When a Si atom (in C3H9Si; bonded to 3 C, and to N of the surface) of the adsorbed product of the step SiMe3(NHSiMe3) → SiMe3* + NHSiMe3* on bare TiN (100) substrate (coverage 0.86 per nm²) is calculated with r²SCAN ΔSCF on r²SCAN+rVV10 geometries (remark: not checked against measurements; the program warned about the relaxation's electronic state; the product may have lower forms; the hole is probably overscreened in this small cell), the core-level Si 2p3/2 binding-energy shift (relative to Si bonded to N and 3 C in gaseous SiMe3(NHSiMe3), after adding the adsorbate-free surface's work function) is -1.47 eV and the final-state (screening) part of the Si 2p3/2 shift (relative to Si bonded to N and 3 C in gaseous SiMe3(NHSiMe3), after adding the adsorbate-free surface's work function) is -2.08 eV.

We ran PBEsol ΔSCF on r²SCAN+rVV10 geometries on a Si atom (in Cl4Si2; bonded to Cl and Si, and to N of the surface) of the adsorbed product of the step N-Si(SiCl3)Cl2* + H → N-Si(SiCl3)Cl* + HCl (earlier: Si2Cl6 binds at N-H and loses Cl as HCl; SiCl3 = trichlorosilyl) on β-Si3N4(0001) with 6.0 NH2 and 6.0 NH per nm² (coverage 0.67 per nm²) (remark: not checked against measurements; the product may have lower forms; less sure, as electrons probably drifted into a level that the hole pulls down) and found that its Si 2p3/2 core-level shift (CLS) from the line of Si with bonds to 3 Cl and to Si in gas-phase Si₂Cl₆ is -3.75 eV.

We ran HSE06 ΔSCF on r²SCAN+rVV10 geometries on a Si atom (in C4H12NOSi; bonded to H, O and N, and to O of the surface) of the adsorbed product of the step O-SiH2(NHtBu)* + OH → O-SiH(NHtBu)(OH)* + H (earlier: SiH2(NHtBu)2 binds at O-H and loses NHtBu as tBuNH2) on α-cristobalite SiO₂(101) surface with 4.9 single silanol groups per nm² (coverage 0.61 per nm²) (remark: not checked against measurements; the product may have lower forms) and found that its core-level Si 2p3/2 binding-energy shift (relative to Si bonded to 2 H and 2 N in gaseous SiH2(NHtBu)2) is 1.43 eV.

When a Si atom (bonded to 3 O and C) of intact adsorbed (3-aminopropyl)triethoxysilane on bare Ru(0001) surface (coverage 0.63 per nm²) is calculated with RPBE ΔSCF on r²SCAN+rVV10 geometries (remark: not checked against measurements), the core-level Si 2p3/2 binding-energy shift (relative to Si bonded to 3 O and C in gaseous APTES, after adding the adsorbate-free surface's work function) is 0.74 eV.